First-principles data

With the RPA on the rivals' mixture (on r2SCAN's orbitals), we obtain for Hf1 N6 Zr4 [Cmcm] an energy relative to the competing phase assemblage in the random-phase approximation of 49 meV per atom. Calculations on C2 Mo5 [C2/c] with the RPA on the rivals' mixture (on r2SCAN's orbitals) yield an energy relative to the competing phase assemblage in the random-phase approximation of 44 meV per atom.